Calculated properties

compound; space group; system; method; remark; result
C₁₈H₈N₄Te₂; C2/m; under biaxial strain of +1% in the (001) plane; HSE06+D3(BJ); -; computed band gap 0.0 eV
Te₂As₂Se; R3̄m; -; r2SCAN+D3(BJ); -; volume 26 Å³ per atom
Ti₂SnMoS₈; Pmm2; -; r2SCAN+rVV10; doubtful; extinction coefficient at 589 nm 1.374
Pb3SeOI2; Cm; -; HSE; -; "density 6.470 g/cm³; mean distance to the nearest neighbour 2.688 Å; lattice constant a 14.36 Å; lattice constant b 4.138 Å; lattice constant c 8.460 Å; β of the conventional cell 97.75 °"
Pb₄CdS₂Te₃; Cm; under 1 GPa pressure; GGA-PBEsol; -; volume 28 Å³ per atom
In8P7Sb; P-4m2; -; HSE; -; computed band gap 1.0 eV
SiC2N4; Pn-3m; +1% biaxial strain in the (001) plane; PBEsol+D3(BJ); -; "energy relative to the unstrained cell -0.097 meV/atom; mean in-plane stress, positive in tension -0.107 GPa"
Cs2GeBr3Cl2I; Cm; -; PET-OMat-S (machine-learned potential); -; volume 38 Å³ per atom
Au₂NiSn; P4/mmm; -; GAM; -; volume 18 Å³ per atom
Tl₂Te₅; Cmc2₁; -; HSE; -; computed smallest direct gap 0.424 eV
Sc₄Ir₂Tl; R3̄m; -; PET-OMAD-S (machine-learned potential); -; "shear modulus (Hill average) 36.62 GPa; Young's modulus (Hill average) 99.06 GPa; elastic constant C11 157.6 GPa; elastic constant C12 104.4 GPa; elastic constant C13 83.08 GPa; elastic constant C33 153.6 GPa"
Pt₂In₃; P3̄m1; [0001] axis strained uniaxially by -3%; r²SCAN; -; "density of states within about 0.2 eV of the Fermi level 0.217 states/eV per atom; uniaxial stress, positive in tension -4.858 GPa"
RbKSc₂S₄; P6̄m2; -; DFT-LDA; -; energy of formation -1.9 eV per atom
W₂VS₄Se₂; P3m1; ISPIN = 1; r2SCAN+D3(BJ); doubtful: it includes the strain energy of another functional's geometry; energy relative to the ferromagnetic start 162.2 meV per V atom
PdRu8; I4/mmm; -; GFN1-xTB (tight binding); -; volume 14 Å³ per atom
Ba3La3InO9; R3; -; SCAN+rVV10; -; mean electron mass 0.49 electron masses
ScNiBi₂; P4/nmm; -; DFT-LDA; -; computed band gap 0.0 eV
Pb₃Cd₂Se₅; R3̄m; [112̄0] axis strained uniaxially by -1%; r²SCAN; -; computed smallest direct gap 0.864 eV
MgPb3Se2Te2; R3m; -3% biaxial strain in the (10-10) plane, other dimensions held; r²SCAN; -; mean electron mass 0.22 electron masses
AgBC₄PN₃; R3m; [112̄0] axis strained uniaxially by -2.4%; GGA-PBEsol; doubtful; mean electron mass 3.51 electron masses
C2ZnN2Se2; C2/m; at 0.5 GPa; r2SCAN+D3(BJ); -; "lattice constant a 12.09 Å; lattice constant b 3.652 Å; lattice constant c 5.753 Å; density 3.606 g/cm³; mean distance to the nearest neighbour 1.552 Å; mean distance from the Zn site to its 4 nearest neighbours 2.566 Å"
CrMnPt₆; P4/mmm; -; GGA-PBEsol; -; "density 18.37 g/cm³; mean distance to the nearest neighbour 2.723 Å; lattice constant a 3.868 Å; lattice constant c 7.718 Å; mean distance from the Pt site to its 12 nearest neighbours 2.733 Å"
Ga₃Al₃N₅As; Pmm2; -; GGA-PBEsol; -; volume 12 Å³ per atom
TaMo₂BC; Pmc2₁; -; MACE-MPA-0 (machine-learned potential); -; volume 12 Å³ per atom
Ba₂Ge₂AsP₃; C2; uniaxial strain ∥ [001]: +1.6%, transverse dimensions constant; r²SCAN; -; "energy relative to the unstrained cell 2.018 meV/atom; uniaxial stress, positive in tension 1.627 GPa"
NbWPtCu; Pmm2; under 16 GPa pressure; r²SCAN; -; "longest distance from Cu to its first shell of neighbours 2.777 Å; change in volume -5.580 %"
PdAu₂; C2/m; [010] axis strained uniaxially by -1.2%; r²SCAN; -; computed band gap 0.0 eV
Y8Pd; P-62m; -; r²SCAN; -; density of states within about 0.2 eV of the Fermi level 1.269 states/eV per atom
MoZr5N5; C2/m; -; PET-OMAD-S (machine-learned potential); -; "shear modulus (Hill average) 94.39 GPa; Young's modulus (Hill average) 247.0 GPa; Poisson's ratio (Hill average) 0.308; longitudinal speed of sound in a polycrystal 6.722 km/s; transverse speed of sound in a polycrystal 3.538 km/s; elastic Debye temperature 508.1 K"
LaCu₂Ga; R3̄m; -; LAK; doubtful: it includes the strain energy of another functional's geometry; energy relative to the P63/mmc structure -3.73 meV/atom
CoRh₄Ni₂Cu; P4mm; -; r²SCAN; doubtful; bulk modulus 218 GPa
Rh4P4Se3S; R3; -; r²SCAN; -; energy of formation -0.8 eV per atom